DFT results

* FeCoPd2 in Pmmm: PBEsol net magnetization 1.4 μB/atom
* orthorhombic Cu₂GeMnSe₄: r2SCAN net magnetization 0.6 μB/atom
* Ni₃Pd₈Pt in P1, [100] axis strained uniaxially by +0.8%: HSE06 net magnetization 0.5 μB/atom
* HoKSe₂ in R-3m, lattice parameters set to HoTlSe₂ values: r2SCAN+SOC net magnetization 1.0 μB/atom
* MnF3 in C2/c, spins up-down-up-down: r2SCAN net magnetization 0.0 μB/atom
* C₆H₁₂CuN₂O₈ in P-1: HSE06+D3(BJ) net magnetization 0.0 μB/atom
* CoNi6Sb in P4/mmm, +0.5% biaxial strain in the (110) plane: r2SCAN net magnetization 0.6 μB/atom
* CoFe₃NiPd in P3m1: HISS net magnetization 2.0 μB/atom